At the a constant relaxation time in r2SCAN with spin-orbit coupling level, ordered LaAs0.25P0.75 (Pm-3m) (temperature: 300) shows a Seebeck coefficient without doping at 300 K of -91 μV/K.

At the a constant relaxation time in r2SCAN with spin-orbit coupling level, Li2TbGa (Fm-3m) (temperature: 300) shows a Seebeck coefficient without doping at 300 K of -18 μV/K.

According to a constant relaxation time in r2SCAN with spin-orbit coupling, TlCuTe (Pnma) (temperature: 300) has a Seebeck coefficient without doping at 300 K of -121 μV/K.

At the a constant relaxation time in r2SCAN with spin-orbit coupling level, KLiHg2As2 (P-3m1) (temperature: 300) shows a Seebeck coefficient without doping at 300 K of -4 μV/K.

According to a constant relaxation time in r2SCAN with spin-orbit coupling, CaHgSn (P6_3mc) (temperature: 300) has a Seebeck coefficient without doping at 300 K of -34 μV/K.

At the a constant relaxation time in PBE with spin-orbit coupling level, Hf2BrCl (R3m) (temperature: 300) shows a Seebeck coefficient without doping at 300 K of -47 μV/K.

At the a constant relaxation time in r2SCAN with spin-orbit coupling level, RbLiCd2Bi2 (P-3m1) (temperature: 300) shows a Seebeck coefficient without doping at 300 K of -57 μV/K.

According to a constant relaxation time in PBEsol with spin-orbit coupling, Li2TbTl (Fm-3m) (temperature: 300) has a Seebeck coefficient without doping at 300 K of -19 μV/K.

At the a constant relaxation time in r2SCAN with spin-orbit coupling level, Li4ThGe2 (R-3m) (temperature: 300) shows a Seebeck coefficient without doping at 300 K of -7 μV/K.

At the a constant relaxation time in r2SCAN with spin-orbit coupling level, AuTe2Cl (Cmcm) (temperature: 300) shows a Seebeck coefficient without doping at 300 K of -3 μV/K.

At the a constant relaxation time in r2SCAN with spin-orbit coupling level, Nb2BeBP (P-6m2) (temperature: 300) shows a Seebeck coefficient without doping at 300 K of -5 μV/K.

According to a constant relaxation time in PBEsol with spin-orbit coupling, Li2TbAl (Fm-3m) (temperature: 300) has a Seebeck coefficient without doping at 300 K of -10 μV/K.